Within PET-OMat-S (machine-learned potential), Cu3 Mo1 S4 (No. 215) (on the lattice of MoCu3Se4) is found to have a longitudinal speed of sound in a polycrystal of 3.642 km/s, a transverse speed of sound in a polycrystal of 2.316 km/s and an elastic Debye temperature of 270.7 K.
AgAuCl4 (C2/m) (+4.5% uniaxial strain along [001], other dimensions held) was studied in r2SCANh, where its computed smallest direct gap equals 1.952 eV.
ordered LaP0.5As0.5 (No. 123) was studied in PBEsol, where its volume equals 27.6 Å³/atom.
Cr1 Ga1 (No. 221) (+1.6% uniaxial strain along [111], other dimensions held) was studied in PBEsol, where its magnetic moment equals 0.00 μB/atom.
C6 F8 O4 (No. 2) was studied in rVV10 (remark: doubtful), where its electron effective mass equals 5.26 m_e.
Within PBEsol, L12 TiRh3 (+1.2% biaxial strain in the (110) plane) (remark: doubtful: the k-mesh, or the interpolation on it, may be too coarse) is found to have a density of states within about 0.2 eV of the Fermi level of 0.950 states/eV per atom.
Au5 Bi2 Co1 Ga2 (No. 156) was studied in MACE-MPA-0 (machine-learned potential), where its volume equals 21.6 Å³/atom.
Within r²SCAN, Ge2 Pt1 Zr1 (No. 129) (at 2 GPa) is found to have a change in volume of -1.412 %.